Task: estimate the DFT (r2SCAN) result for the rhombohedral Ga5Sr6N(0001) surface [R-3c] (top layer half a plane of Sr, then 3 Ga).
Answer: workfunction 1.95 eV